Computed values

InGaZnO4 (amorphous, low density, 5.24 g/cm³), O atom (bonded to 1 In, 1 Ga and 1 Zn; 3.17 Å from the defect) at an O vacancy holding one H (charge +1; as H on metal; the missing O was bonded to 2 In and 2 Zn; nearest metals In at 2.2 Å, Zn at 2.3 Å, Zn at 3.2 Å, In at 3.3 Å and Ga at 3.5 Å) | r2SCAN (remark: not checked against measurements; a learned potential made the glass; includes a lasting rearrangement of the glass; without the cell's charged background, about 0.2 eV higher per unit of positive charge; with the core hole its sign may differ) | O 1s binding energy shift in the initial-state approximation, relative to the O mean in the pristine film 0.10 eV | initial-state contribution to the O 1s binding energy shift, referenced to the same atom with no defect present 0.00 eV